First-principles data

* MoP (P-6m2), free-standing 4.93 nm thick (0001) film, 31 atomic layers, both faces Mo-terminated, 300 K, current along [11-20]: PBEsol on rescaled r2SCAN geometries (remark: not checked against measurements) ballistic conductance normalised to width 38.6 G₀/nm, area-specific ballistic conductance G_bal/A 0.611 ×10¹⁵ S/m², ballistic G/A as a fraction of the bulk value 0.973, σ/σ_bulk (same constant τ) 0.778
* cobalt monoaluminide (CoAl) (Pm3̄m), free-standing (111) slab, 3.02 nm thick,, 37 atomic layers, both faces Al-terminated, 300 K, current along [1-21]: r2SCAN on rescaled PBEsol geometries (remark: not checked against measurements) ballistic conductance normalised to width 14.2 G₀/nm, area-specific ballistic conductance G_bal/A 0.364 ×10¹⁵ S/m², ballistic G/A as a fraction of the bulk value 0.941, σ/σ_bulk (same constant τ) 0.699
* copper dialuminide (CuAl₂) (I4/mcm), free-standing (100) slab, 1.1 nm thick,, 11 atomic layers, both faces Al-terminated and cut 1.09 Å above the next Al layer, 300 K, current along [010]: RPBE on rescaled r2SCAN geometries (remark: not checked against measurements) ballistic conductance normalised to width 12.7 G₀/nm, area-specific ballistic conductance G_bal/A 0.881 ×10¹⁵ S/m², ballistic G/A as a fraction of the bulk value 0.934, σ/σ_bulk (same constant τ) 0.787
* Al3Sc (Pm-3m), free-standing 1.02 nm thick (100) film, 5 atomic layers, both faces Al-terminated, with 6 Cl atoms/nm² adsorbed in an ordered layer on the top face, 300 K, current along [010]: PBEsol on rescaled r2SCAN geometries (remark: not checked against measurements) ballistic conductance per unit width at E − EF = -0.2 eV 6.11 G₀/nm, ballistic conductance per unit width at E − EF = -0.1 eV 5.48 G₀/nm, ballistic conductance per unit width at E − EF = +0.1 eV 6.40 G₀/nm, ballistic conductance per unit width at E − EF = +0.2 eV 7.03 G₀/nm
* titanium monosilicide (TiSi) (Pnma), free-standing (100) slab, 0.65 nm thick,, 8 atomic layers, both faces Ti-terminated and cut 0.86 Å above the next Si layer, 300 K, current along [001]: PBEsol on rescaled r2SCAN geometries (remark: not checked against measurements; very sensitive to the Fermi level) ballistic conductance per unit width at E − EF = -0.2 eV 4.24 G₀/nm, ballistic conductance per unit width at E − EF = -0.1 eV 1.45 G₀/nm, ballistic conductance per unit width at E − EF = +0.1 eV 3.38 G₀/nm, ballistic conductance per unit width at E − EF = +0.2 eV 5.05 G₀/nm
* elemental silver (Ag) (Fm3̄m), free-standing (111) slab, 1.19 nm thick,, 5 atomic layers, 300 K, current along [1-21]: DFT-r2SCAN (remark: not checked against measurements) ballistic conductance per unit width at E − EF = -0.2 eV 13.1 G₀/nm, ballistic conductance per unit width at E − EF = -0.1 eV 13.2 G₀/nm, ballistic conductance per unit width at E − EF = +0.1 eV 13.3 G₀/nm, ballistic conductance per unit width at E − EF = +0.2 eV 13.3 G₀/nm
* copper (Cu) (Fm3̄m), free-standing (110) slab, 1.77 nm thick,, 14 atomic layers, 300 K, current along [1-10]: DFT-r2SCAN (remark: not checked against measurements) ballistic conductance normalised to width 27.0 G₀/nm, area-specific ballistic conductance G_bal/A 1.18 ×10¹⁵ S/m², ballistic G/A as a fraction of the bulk value 1.01, σ/σ_bulk (same constant τ) 0.950
* Os (P63/mmc), free-standing 1.1 nm thick (11-20) film, 8 atomic layers, 300 K, current along [1-100]: PBEsol on rescaled r2SCAN geometries (remark: not checked against measurements; the relaxation wasn't fully converged; functionals differ widely on its moments) ballistic conductance per unit width at E − EF = -0.2 eV 9.74 G₀/nm, ballistic conductance per unit width at E − EF = -0.1 eV 9.89 G₀/nm, ballistic conductance per unit width at E − EF = +0.1 eV 10.8 G₀/nm, ballistic conductance per unit width at E − EF = +0.2 eV 10.1 G₀/nm
* tantalum mononitride (TaN) (P6̄m2), free-standing (112̄0) slab, 0.44 nm thick,, 3 atomic layers, 300 K, current along [0001]: PBEsol on rescaled r2SCAN geometries (remark: not checked against measurements) ballistic conductance normalised to width 6.01 G₀/nm, area-specific ballistic conductance G_bal/A 1.06 ×10¹⁵ S/m², ballistic G/A as a fraction of the bulk value 33.2, σ/σ_bulk (same constant τ) 43.6, percentage of ballistic conductance carried by majority-spin electrons 56 %
* Ru (P63/mmc), free-standing 1.22 nm thick (11-20) film, 9 atomic layers, 300 K, current along [1-100]: DFT-r2SCAN (remark: not checked against measurements; magnetic here, unlike the bulk, perhaps spuriously; functionals differ widely on its moments) ballistic conductance per unit width at E − EF = -0.2 eV 9.81 G₀/nm, ballistic conductance per unit width at E − EF = -0.1 eV 10.5 G₀/nm, ballistic conductance per unit width at E − EF = +0.1 eV 12.5 G₀/nm, ballistic conductance per unit width at E − EF = +0.2 eV 12.7 G₀/nm
* Ir (Fm-3m), free-standing 0.68 nm thick (110) film, 5 atomic layers, with 9.5 H atoms/nm² adsorbed in an ordered layer on the top face, 300 K, current along [1-10]: RPBE on rescaled r2SCAN geometries (remark: not checked against measurements; functionals differ widely on its moments) ballistic conductance per unit width at E − EF = -0.2 eV 11.4 G₀/nm, ballistic conductance per unit width at E − EF = -0.1 eV 14.4 G₀/nm, ballistic conductance per unit width at E − EF = +0.1 eV 13.7 G₀/nm, ballistic conductance per unit width at E − EF = +0.2 eV 13.8 G₀/nm
* RuAl (Pm-3m), free-standing 0.63 nm thick (110) film, 3 atomic layers, with 7.9 N atoms/nm² adsorbed in an ordered layer on the top face, 300 K, current along [001]: DFT-r2SCAN (remark: not checked against measurements) ballistic conductance normalised to width 6.01 G₀/nm, area-specific ballistic conductance G_bal/A 0.736 ×10¹⁵ S/m², ballistic G/A as a fraction of the bulk value 0.581, σ/σ_bulk (same constant τ) 0.379, fraction of the adsorbate-free film's ballistic conductance along the same lattice direction 0.718
* NbAs (I41md), free-standing 0.59 nm thick (001) film, 4 atomic layers, unlike faces with the top one Nb-terminated, with 8.3 N atoms/nm² adsorbed in an ordered layer on the top face, 300 K, current along the more conductive in-plane <100> axis: DFT-r2SCAN (remark: not checked against measurements) ballistic conductance per unit width at E − EF = -0.2 eV 6.28 G₀/nm, ballistic conductance per unit width at E − EF = -0.1 eV 7.20 G₀/nm, ballistic conductance per unit width at E − EF = +0.1 eV 4.61 G₀/nm, ballistic conductance per unit width at E − EF = +0.2 eV 3.64 G₀/nm
* RhAl (Pm-3m), free-standing 1.05 nm thick (110) film, 5 atomic layers, with 8 F atoms/nm² adsorbed in an ordered layer on the top face, 300 K, current along [1-10]: DFT-r2SCAN (remark: not checked against measurements) ballistic conductance normalised to width 5.09 G₀/nm, area-specific ballistic conductance G_bal/A 0.375 ×10¹⁵ S/m², ballistic G/A as a fraction of the bulk value 0.911, σ/σ_bulk (same constant τ) 0.600, fraction of the adsorbate-free film's ballistic conductance along the same lattice direction 0.968
* nickel monoaluminide (NiAl) (Pm3̄m), free-standing (110) slab, 0.4 nm thick,, 2 atomic layers, 300 K, current along [1-10]: PBEsol on rescaled r2SCAN geometries (remark: not checked against measurements) ballistic conductance normalised to width 7.32 G₀/nm, area-specific ballistic conductance G_bal/A 1.40 ×10¹⁵ S/m², ballistic G/A as a fraction of the bulk value 1.36, σ/σ_bulk (same constant τ) 1.36
* cobalt disilicide (CoSi₂) (Fm3̄m), free-standing (111) slab, 1.23 nm thick,, 12 atomic layers, both faces Si-terminated and cut 0.77 Å above the next Co layer, with 8.2 O atoms/nm² adsorbed in an ordered layer on the top face, 300 K, current along [10-1]: PBEsol on rescaled r2SCAN geometries (remark: not checked against measurements) ballistic conductance normalised to width 12.9 G₀/nm, area-specific ballistic conductance G_bal/A 0.815 ×10¹⁵ S/m², ballistic G/A as a fraction of the bulk value 1.01, σ/σ_bulk (same constant τ) 0.726, fraction of the adsorbate-free film's ballistic conductance along the same lattice direction 0.954
* NbSi2 (P6222), free-standing 0.88 nm thick (0001) film, 4 atomic layers, 300 K, current along [10-10]: PBEsol on rescaled r2SCAN geometries (remark: not checked against measurements) ballistic conductance per unit width at E − EF = -0.2 eV 5.89 G₀/nm, ballistic conductance per unit width at E − EF = -0.1 eV 6.74 G₀/nm, ballistic conductance per unit width at E − EF = +0.1 eV 6.84 G₀/nm, ballistic conductance per unit width at E − EF = +0.2 eV 5.83 G₀/nm
* tantalum monophosphide (TaP) (I4₁md), free-standing (112) slab, 0.65 nm thick,, 6 atomic layers, unlike faces with the top one Ta-terminated, 300 K, current along [1-10]: PBEsol + non-self-consistent spin-orbit coupling on rescaled r2SCAN geometries (remark: not checked against measurements; functionals differ widely on its moments) ballistic conductance normalised to width 3.45 G₀/nm, area-specific ballistic conductance G_bal/A 0.413 ×10¹⁵ S/m², ballistic G/A as a fraction of the bulk value 10.8, σ/σ_bulk (same constant τ) 5.29
* wolfram (W) (Im3̄m), free-standing (110) slab, 2.24 nm thick,, 10 atomic layers, 300 K, current along [001]: RPBE on rescaled r2SCAN geometries (remark: not checked against measurements) ballistic conductance normalised to width 29.7 G₀/nm, area-specific ballistic conductance G_bal/A 1.02 ×10¹⁵ S/m², ballistic G/A as a fraction of the bulk value 1.13, σ/σ_bulk (same constant τ) 0.976
* moly disilicide (MoSi₂) (I4/mmm), free-standing (001) slab, 0.78 nm thick,, 6 atomic layers, both faces Si-terminated and cut 1.29 Å above the next Mo layer, with 9.7 N atoms/nm² adsorbed in an ordered layer on the top face, 300 K, current along [110]: RPBE on rescaled r2SCAN geometries (remark: not checked against measurements) ballistic conductance normalised to width 6.14 G₀/nm, area-specific ballistic conductance G_bal/A 0.603 ×10¹⁵ S/m², ballistic G/A as a fraction of the bulk value 5.21, σ/σ_bulk (same constant τ) 3.43
* platinum (Pt) (Fm3̄m), free-standing (110) slab, 3.05 nm thick,, 22 atomic layers, 300 K, current along [001]: PBEsol + non-self-consistent spin-orbit coupling (remark: not checked against measurements) ballistic conductance per unit width at E − EF = -0.2 eV 43.1 G₀/nm, ballistic conductance per unit width at E − EF = -0.1 eV 44.2 G₀/nm, ballistic conductance per unit width at E − EF = +0.1 eV 38.8 G₀/nm, ballistic conductance per unit width at E − EF = +0.2 eV 37.4 G₀/nm
* titanium monoaluminide (TiAl) (P4/mmm), free-standing (110) slab, 0.7 nm thick,, indices of the four-atom cell, 5 atomic layers, both faces Al-terminated, 300 K, current along [001]: DFT-r2SCAN (remark: not checked against measurements; magnetic here, unlike the bulk, perhaps spuriously; functionals differ widely on its moments) ballistic conductance per unit width at E − EF = -0.2 eV 4.81 G₀/nm, ballistic conductance per unit width at E − EF = -0.1 eV 4.59 G₀/nm, ballistic conductance per unit width at E − EF = +0.1 eV 4.65 G₀/nm, ballistic conductance per unit width at E − EF = +0.2 eV 5.08 G₀/nm
* TiN (Fm-3m), free-standing 0.85 nm thick (100) film, 4 atomic layers, 300 K, current along [011]: PBEsol on rescaled r2SCAN geometries (remark: not checked against measurements) ballistic conductance per unit width at E − EF = -0.2 eV 11.6 G₀/nm, ballistic conductance per unit width at E − EF = -0.1 eV 12.1 G₀/nm, ballistic conductance per unit width at E − EF = +0.1 eV 15.3 G₀/nm, ballistic conductance per unit width at E − EF = +0.2 eV 16.0 G₀/nm
* niobium metal (Nb) (Im3̄m), free-standing (111) slab, 0.48 nm thick,, 5 atomic layers, 300 K, current along [1-21]: PBEsol + non-self-consistent spin-orbit coupling on rescaled r2SCAN geometries (remark: not checked against measurements) ballistic conductance per unit width at E − EF = -0.2 eV 4.10 G₀/nm, ballistic conductance per unit width at E − EF = -0.1 eV 3.91 G₀/nm, ballistic conductance per unit width at E − EF = +0.1 eV 4.14 G₀/nm, ballistic conductance per unit width at E − EF = +0.2 eV 4.46 G₀/nm
* metallic rhodium (Rh) (Fm3̄m), free-standing (111) slab, 0.66 nm thick,, 3 atomic layers, with 8 Cl atoms/nm² adsorbed in an ordered layer on the top face, 300 K, current along [1-21]: RPBE on rescaled r2SCAN geometries (remark: not checked against measurements; the adsorbed atoms are so close that they probably repel and overlap) ballistic conductance normalised to width 13.8 G₀/nm, area-specific ballistic conductance G_bal/A 1.60 ×10¹⁵ S/m², ballistic G/A as a fraction of the bulk value 0.711, σ/σ_bulk (same constant τ) 0.472, fraction of the adsorbate-free film's ballistic conductance along the same lattice direction 0.810
* zirconium mononitride (ZrN) (Fm3̄m), free-standing (100) slab, 1.37 nm thick,, 6 atomic layers, 300 K, current along [011]: DFT-r2SCAN (remark: not checked against measurements) ballistic conductance per unit width at E − EF = -0.2 eV 16.3 G₀/nm, ballistic conductance per unit width at E − EF = -0.1 eV 16.0 G₀/nm, ballistic conductance per unit width at E − EF = +0.1 eV 16.5 G₀/nm, ballistic conductance per unit width at E − EF = +0.2 eV 17.5 G₀/nm
* aluminium (Al) (Fm3̄m), free-standing (111) slab, 1.15 nm thick,, 5 atomic layers, with 7.3 H atoms/nm² adsorbed in an ordered layer on the top face, 300 K, current along [10-1]: RPBE on rescaled r2SCAN geometries (remark: not checked against measurements) ballistic conductance per unit width at E − EF = -0.2 eV 14.5 G₀/nm, ballistic conductance per unit width at E − EF = -0.1 eV 14.6 G₀/nm, ballistic conductance per unit width at E − EF = +0.1 eV 15.5 G₀/nm, ballistic conductance per unit width at E − EF = +0.2 eV 15.4 G₀/nm
* nickel monosilicide (NiSi) (Pnma), free-standing (001) slab, 0.84 nm thick,, 12 atomic layers, both faces Si-terminated and cut 0.59 Å above the next Ni layer, with 5.9 N atoms/nm² adsorbed in an ordered layer on the top face, 300 K, current along [100]: PBEsol on rescaled r2SCAN geometries (remark: not checked against measurements) ballistic conductance per unit width at E − EF = -0.2 eV 4.06 G₀/nm, ballistic conductance per unit width at E − EF = -0.1 eV 4.67 G₀/nm, ballistic conductance per unit width at E − EF = +0.1 eV 4.55 G₀/nm, ballistic conductance per unit width at E − EF = +0.2 eV 5.16 G₀/nm
* RhSi (Pnma), free-standing 0.32 nm thick (001) film, 4 atomic layers, both faces Si-terminated and cut 0.93 Å above the next Rh layer, 300 K, current along [010]: PBEsol on rescaled r2SCAN geometries (remark: not checked against measurements; the relaxation wasn't fully converged; functionals differ widely on its moments) ballistic conductance per unit width at E − EF = -0.2 eV 3.54 G₀/nm, ballistic conductance per unit width at E − EF = -0.1 eV 5.06 G₀/nm, ballistic conductance per unit width at E − EF = +0.1 eV 4.87 G₀/nm, ballistic conductance per unit width at E − EF = +0.2 eV 4.02 G₀/nm
* cobalt monosilicide (CoSi) (P2₁3), free-standing (100) slab, 2.41 nm thick,, 44 atomic layers, both faces Co/Si-terminated and cut 0.87 Å above the next Co/Si layer, 300 K, current along the more conductive in-plane <100> axis: RPBE on rescaled r2SCAN geometries (remark: not checked against measurements; functionals differ widely on its moments) ballistic conductance per unit width at E − EF = -0.2 eV 8.76 G₀/nm, ballistic conductance per unit width at E − EF = -0.1 eV 6.27 G₀/nm, ballistic conductance per unit width at E − EF = +0.1 eV 5.72 G₀/nm, ballistic conductance per unit width at E − EF = +0.2 eV 6.06 G₀/nm
* cobalt metal (Co) (P6₃/mmc), free-standing (101̄0) slab, 0.64 nm thick,, 6 atomic layers, both faces Co-terminated and cut 0.71 Å above the next layer, 300 K, current along [1-210]: RPBE on rescaled PBEsol geometries (remark: not checked against measurements) ballistic conductance normalised to width 10.1 G₀/nm, area-specific ballistic conductance G_bal/A 1.20 ×10¹⁵ S/m², ballistic G/A as a fraction of the bulk value 1.12, σ/σ_bulk (same constant τ) 1.21, percentage of ballistic conductance carried by majority-spin electrons 46 %
* Mo (Im-3m), free-standing 1.1 nm thick (100) film, 7 atomic layers, with 10.1 N atoms/nm² adsorbed in an ordered layer on the top face, 300 K, current along [011]: RPBE on rescaled r2SCAN geometries (remark: not checked against measurements) ballistic conductance normalised to width 11.5 G₀/nm, area-specific ballistic conductance G_bal/A 0.805 ×10¹⁵ S/m², ballistic G/A as a fraction of the bulk value 0.689, σ/σ_bulk (same constant τ) 0.326, percentage of ballistic conductance carried by majority-spin electrons 54 %